r2SCAN+rVV10 predicts that the etch step (*O)3Ti(OH) + HF(g) → (*O)3TiF + H2O(g) (HF replacing OH; Ti in place of the reacting Si atom) on α-cristobalite SiO2(101) with 4.9 single silanols per nm² (1.63 nm² cell) (remark: not checked against measurements; a lower adsorbed state, with the proton already passed, may exist) has a binding energy of the reactant to the surface (negative if bound) of -0.66 eV.

r2SCAN+rVV10 gives the reaction Ge2H6(g) → Ge2H5* + H* (dissociative adsorption; Ge2H5 goes to the Ge atom and H to the Si atom) at the two atoms of one dimer (bare Si and bare Ge) on clean silicon (001) surface with a 2×1 reconstruction (2.36 nm² slab cell) (remark: not checked against measurements) a binding energy before reaction (negative if bound) of -0.77 eV and a product energy referenced to the separated reactants of -2.47 eV.

r2SCAN+rVV10 predicts that the reaction H2O → OH* + H* (dissociative adsorption) on bare Mo(110) facet (1.12 nm² slab cell) (remark: not checked against measurements) has a binding energy before reaction (negative if bound) of -0.80 eV and a product energy referenced to the separated reactants of -2.36 eV.

r2SCAN+rVV10 gives the reaction Ga(CH3)3(g) → Ga(CH3)2* + CH3* (dissociative adsorption; Ga(CH3)2 goes to the N atom and CH3 to the In atom) at two bonded surface atoms (bare In and bare N) on clean InN(10-10) surface (1.61 nm² slab cell) (remark: not checked against measurements) a binding energy before reaction (negative if bound) of -1.93 eV and a product energy referenced to the separated reactants of -2.57 eV.

HSE06-D3(BJ)//r2SCAN+rVV10 gives the reaction H2(g) → H* + H* (dissociative adsorption) at the two atoms of one dimer (bare As and bare As) on clean GaAs(001)-β2(2×4) (the dimer is a top one, 2.55 nm² cell) (remark: not checked against measurements) a binding energy before reaction (negative if bound) of -0.12 eV and a product energy referenced to the separated reactants of 0.99 eV.

r2SCAN+rVV10 predicts that the reaction N-H* + SiPh(OMe)3 → N-SiPh(OMe)2* + MeOH (first ligand exchange) on β-phase Si3N4(0001) with surface group densities of 6.0 nm⁻² (NH2) and 6.0 nm⁻² (NH) (1.50 nm² slab cell) (remark: not checked against measurements) has a binding energy before reaction (negative if bound) of -0.75 eV, an energy of the separated products relative to the separated reactants of -0.14 eV, an E_rxn at the most stable site found (separated products vs. separated reactants) of -0.21 eV, a ΔE_rxn from the separated reactants to the adsorbed products, prior to desorption of -0.61 eV and a desorption energy of the gaseous product of 0.47 eV.

r2SCAN+rVV10 predicts that the reaction H(g) + Cl* → HCl(g) (abstraction by a radical) at a surface Si atom on Si0.75Ge0.25(001)-2×1 with Cl surface coverage, in-plane lattice constant fixed to that of Si (ε = −1.0%) (2.36 nm² slab cell) (remark: not checked against measurements; one random arrangement of the alloy) has a binding energy before reaction (negative if bound) of -0.07 eV, an energy of the separated products relative to the separated reactants of -0.37 eV, a ΔE_rxn from the separated reactants to the adsorbed products, prior to desorption of -0.63 eV and a desorption energy of the gaseous product of 0.26 eV.

r2SCAN+rVV10 gives the etch step HCl(g) → Cl (on 1 Ga) + H (on 1 OH) (HCl splitting its H-Cl bond, starting over Ga and O) on hydroxylated β-Ga2O3(010), with 5.8 terminal OH and 5.8 bridging OH per nm² (periodic slab with a lateral area of 1.37 nm²) (remark: not checked against measurements) a binding energy of the reactant to the surface (negative if bound) of -0.36 eV, a relative energy of the product (separated reactants = 0) of -1.20 eV and an energy of the same dissociation (from the separated reactants to its lowest product found, which may be bonded otherwise than in the equation) of -1.38 eV.

rev-vdW-DF2//r2SCAN+rVV10 gives the reaction AlCl3(g) → AlCl2* + Cl* (dissociative adsorption) at the two atoms of one dimer (bare Si and bare Si) on Cl-terminated Si(001)-2×1 (except at the reaction site) (periodic cell with a 2.36 nm² cross section) (remark: not checked against measurements) an initial-state adsorption energy ΔE_ads (negative if energetically favourable) of -1.84 eV and a final-state energy referenced to the separated reactants of -1.84 eV.

r2SCAN+rVV10 predicts that the reaction SiHCl3(g) → SiCl3* + H* (dissociative adsorption) at two neighbouring atoms of a step's edge (bare Si and bare Si) on otherwise H-terminated 4H-SiC(000-1) with bilayer steps (2.62 nm² slab cell) (remark: not checked against measurements; a structure isn't fully relaxed; its electronic state is in doubt) has a binding energy before reaction (negative if bound) of -0.40 eV and a product energy referenced to the separated reactants of -3.03 eV.

r2SCAN+rVV10 gives the ligand transfer F* + SiCl2(CH3)2 → Cl* + SiFCl(CH3)2, which hands Cl to the added Hf atom (originally bonded to 6 F) on (100) surface of HfF4 with one extra HfF4 unit (lateral cell area of 1.52 nm²) (remark: not checked against measurements) an initial-state adsorption energy E_ads (negative values indicate binding) of -0.70 eV, a ΔE (separated reactants → separated products) of -0.21 eV, a ΔE_rxn (separated reactants → adsorbed products, before desorption) of -1.04 eV and a product desorption energy of 0.83 eV.

HSE06-D3(BJ)//r2SCAN+rVV10 predicts that the etch step *AlF + HF(g) → *AlF-F + H (on 1 O) (HF splitting its H-F bond; once the site has reacted with 1 HF) on clean α-Al2O3(0001) (lateral cell area of 1.37 nm²) (remark: not checked against measurements) has an initial-state adsorption energy E_ads (negative values indicate binding) of -0.64 eV, an energy of reaction, separated reactants to product of -0.33 eV and an E(lowest product found) − E(separated reactants) for the same dissociation (product bonding may differ from the equation) of -0.73 eV.

RPBE//r2SCAN+rVV10 gives the reaction O-MoO2Cl* + H2O → O-MoO2(OH)* + HCl (co-reactant's ligand exchange; following O-H* + MoO2Cl2 → O-MoO2Cl* + HCl; the grafted Mo is bonded to one O and one OH of the surface) on amorphous InGaZnO4 with 6.9 OH per nm² (1.16 nm² cell) (remark: not checked against measurements; one patch of a glass that a learned potential made) a binding energy before reaction (negative if bound) of -0.47 eV, an energy of the separated products relative to the separated reactants of 0.36 eV and an E_rxn at the most stable site found (separated products vs. separated reactants) of 0.01 eV.

rev-vdW-DF2//r2SCAN+rVV10 gives the etch step HF(g) → F (on 1 Hf) + H (on 1 O) (HF splitting its H-F bond, starting over Hf and O) on clean (-111)-oriented slab of monoclinic HfO2 (lateral cell area of 1.31 nm²) (remark: not checked against measurements) an initial-state adsorption energy E_ads (negative values indicate binding) of -0.26 eV and an energy of reaction, separated reactants to product of -1.96 eV.

HSE06-D3(BJ)//r2SCAN+rVV10 predicts that the etch step COF2(g) → COF (on 1 O and 1 Ti) + F (on 1 Ti) (COF2 breaking its C-F bond) on bare (101) surface of anatase TiO2 (periodic slab with a lateral area of 1.16 nm²) (remark: not checked against measurements) has a binding energy of the reactant to the surface (negative if bound) of -0.57 eV and a relative energy of the product (separated reactants = 0) of -1.49 eV.

HSE06-D3(BJ)//r2SCAN+rVV10 gives the etch step (*Ge)2(*GeH)GeH + H2O(g) → (*Ge)2(*GeH)Ge(OH) + H2(g) (H2O replacing H) on H-Ge(100) surface (2×1, 1 H on each dimer atom) (periodic slab with a lateral area of 1.28 nm²) (remark: not checked against measurements) a binding energy of the reactant to the surface (negative if bound) of -0.24 eV, a ΔE_rxn with reactants and products at infinite separation of 0.12 eV, a ΔE (separated reactants → adsorbed products) of 0.04 eV and a desorption energy of the gas-phase product of 0.08 eV.